Computed values

Formula; System; Method; Remark; Result
Mg + Br system (two neutral atoms in free space); lowest state found, V(r)/(Z_1Z_2e²/4πε_0r); scalar-relativistic r²SCAN; not checked against measurements; "screening function (0.2 Å apart) 0.266; screening function (0.25 Å apart) 0.209; screening function (0.3 Å apart) 0.164; screening function (0.35 Å apart) 0.130; screening function (0.4 Å apart) 0.105; screening function (0.45 Å apart) 0.0859"
Cl + Ag system (two neutral atoms in free space); lowest state found, V(r)/(Z_1Z_2e²/4πε_0r); scalar-relativistic r²SCAN; not checked against measurements; "screening function (0.25 Å apart) 0.184; screening function (0.3 Å apart) 0.147; screening function (0.35 Å apart) 0.119; screening function (0.4 Å apart) 0.0946; screening function (0.45 Å apart) 0.0765; screening function (0.5 Å apart) 0.0628"
Li + Mn system (two neutral atoms in free space); lowest state found, V(r)/(Z_1Z_2e²/4πε_0r); scalar-relativistic r²SCAN; not checked against measurements; "screening function (0.07 Å apart) 0.611; screening function (0.1 Å apart) 0.515; screening function (0.125 Å apart) 0.453; screening function (0.15 Å apart) 0.402; screening function (0.2 Å apart) 0.318; screening function (0.25 Å apart) 0.249"
an isolated pair of neutral N and Co atoms; lowest electronic state found, the interaction energy over the bare nuclei's repulsion; scalar-relativistic r²SCAN; "not checked against measurements; r2SCAN's free Co atom has a configuration that isn't the lowest in CCSD(T)"; "screening function (0.6 Å apart) 0.0428; screening function (0.7 Å apart) 0.0260; screening function (0.8 Å apart) 0.0160; screening function (0.9 Å apart) 0.00981; screening function (1 Å apart) 0.00567; screening function (1.1 Å apart) 0.00281"
Sc + Ta system (two neutral atoms in free space); lowest state found, V(r)/(Z_1Z_2e²/4πε_0r); scalar-relativistic r²SCAN; "not checked against measurements; lacks spin-orbit coupling, which matters here"; "screening function (1.6 Å apart) 0.000365; screening function (1.8 Å apart) 3.04e-06; screening function (2 Å apart) -0.000159; screening function (2.2 Å apart) -0.000212"
H + Ba system (two neutral atoms in free space); lowest state found, V(r)/(Z_1Z_2e²/4πε_0r); scalar-relativistic r²SCAN; not checked against measurements; "screening function (0.05 Å apart) 0.644; screening function (0.07 Å apart) 0.562; screening function (0.1 Å apart) 0.466; screening function (0.125 Å apart) 0.405; screening function (0.15 Å apart) 0.357; screening function (0.2 Å apart) 0.286"
Rb + Os system (two neutral atoms in free space); lowest state found, V(r)/(Z_1Z_2e²/4πε_0r); scalar-relativistic r²SCAN; not checked against measurements; "screening function (0.8 Å apart) 0.0118; screening function (0.9 Å apart) 0.00814; screening function (1 Å apart) 0.00564"
an isolated pair of neutral Cs atoms; lowest electronic state found, the interaction energy over the bare nuclei's repulsion; scalar-relativistic r²SCAN; not checked against measurements; "screening function (2.4 Å apart) 0.000282; screening function (2.6 Å apart) 0.000174; screening function (2.8 Å apart) 0.000109; screening function (3 Å apart) 6.98e-05; screening function (3.25 Å apart) 3.95e-05; screening function (3.5 Å apart) 1.87e-05"
O + Ta system (two neutral atoms in free space); lowest state found, V(r)/(Z_1Z_2e²/4πε_0r); scalar-relativistic r²SCAN; "not checked against measurements; lacks spin-orbit coupling, which matters here"; "screening function (0.8 Å apart) 0.0136; screening function (0.9 Å apart) 0.00847; screening function (1 Å apart) 0.00511; screening function (1.1 Å apart) 0.00283; screening function (1.2 Å apart) 0.00120; screening function (1.3 Å apart) 5.24e-05"
an isolated pair of neutral C and Ti atoms; lowest electronic state found, the interaction energy over the bare nuclei's repulsion; scalar-relativistic r²SCAN; not checked against measurements; "screening function (0.1 Å apart) 0.510; screening function (0.125 Å apart) 0.447; screening function (0.15 Å apart) 0.396; screening function (0.2 Å apart) 0.311; screening function (0.25 Å apart) 0.243; screening function (0.3 Å apart) 0.192"
Ar + Ni system (two neutral atoms in free space); lowest state found, V(r)/(Z_1Z_2e²/4πε_0r); scalar-relativistic r²SCAN; not checked against measurements; "screening function (0.5 Å apart) 0.0667; screening function (0.6 Å apart) 0.0436; screening function (0.7 Å apart) 0.0277; screening function (0.8 Å apart) 0.0182; screening function (0.9 Å apart) 0.0124; screening function (1 Å apart) 0.00865"
S + Co system (two neutral atoms in free space); lowest state found, V(r)/(Z_1Z_2e²/4πε_0r); scalar-relativistic r²SCAN; not checked against measurements; "screening function (0.2 Å apart) 0.265; screening function (0.25 Å apart) 0.208; screening function (0.3 Å apart) 0.163; screening function (0.35 Å apart) 0.129; screening function (0.4 Å apart) 0.102; screening function (0.45 Å apart) 0.0821"
B + Au system (two neutral atoms in free space); lowest state found, V(r)/(Z_1Z_2e²/4πε_0r); scalar-relativistic r²SCAN; not checked against measurements; "screening function (1.1 Å apart) 0.00462; screening function (1.2 Å apart) 0.00271; screening function (1.3 Å apart) 0.00136; screening function (1.4 Å apart) 0.000402; screening function (1.5 Å apart) -0.000271; screening function (1.6 Å apart) -0.000732"
I + Re system (two neutral atoms in free space); lowest state found, V(r)/(Z_1Z_2e²/4πε_0r); scalar-relativistic r²SCAN; not checked against measurements; "screening function (0.9 Å apart) 0.00778; screening function (1 Å apart) 0.00552; screening function (1.1 Å apart) 0.00394"
Be + Zr system (two neutral atoms in free space); lowest state found, V(r)/(Z_1Z_2e²/4πε_0r); scalar-relativistic r²SCAN; not checked against measurements; "screening function (0.1 Å apart) 0.476; screening function (0.125 Å apart) 0.410; screening function (0.15 Å apart) 0.356; screening function (0.2 Å apart) 0.276; screening function (0.25 Å apart) 0.223; screening function (0.3 Å apart) 0.184"
Mg + Al system (two neutral atoms in free space); lowest state found, V(r)/(Z_1Z_2e²/4πε_0r); scalar-relativistic r²SCAN; not checked against measurements; "screening function (0.35 Å apart) 0.162; screening function (0.4 Å apart) 0.134; screening function (0.45 Å apart) 0.114; screening function (0.5 Å apart) 0.0995; screening function (0.6 Å apart) 0.0753; screening function (0.7 Å apart) 0.0516"